When H|Ge1Si1|Cl at −2.5% strain with 20×10¹² holes per cm² is calculated with r²SCAN, the Stark shift of Eg is 43 meV and the capacitance-equivalent SiO₂ thickness is 1.68 nm.